Calculated properties

- CoCl2(10-14), reaction Co* + 2 Cl* + 2 CO(g) → Co vacancy + CoCl2(CO)2(g) at a top Co atom (originally bonded to 5 Cl), 1.49 nm² surface cell: r2SCAN+rVV10 (remark: not checked against measurements; another spin state is close in energy) overall energy of reaction per atom etched 0.89 eV
- surface reaction CH4* → CH3* + H* on the Al-terminated γ-TiAl(110) surface: optB88-vdW//rev-vdW-DF2 (remark: not checked against measurements) reaction energy E_rxn, non-interacting separate adsorbates 0.12 eV
- amorphous In-Ga-Zn oxide (In:Ga:Zn = 2:3:1), O vacancy (charge +1; the missing O was bonded to 1 In, 1 Ga and 2 Zn; nearest metals Zn at 1.9 Å, Zn at 1.9 Å, Ga at 2.0 Å, In at 2.4 Å and In at 3.3 Å): hybrid DFT (HSE06) (remark: not checked against measurements; a learned potential made the glass; the structure isn't a minimum in HSE06) E(q) − [E(q+1) + E(q−1)]/2 (positive means charge state q is never stable) 0.85 eV
- the gas-phase reaction YCp3(AsH3) → YCp3 + AsH3: a collision-limit estimate on r2SCAN-D4//PBE0-D3(BJ) (remark: not checked against measurements; at the collision or kT/h limit) log10 of the upper limit to the high-pressure-limit rate constant (s⁻¹) at 200 °C 13.0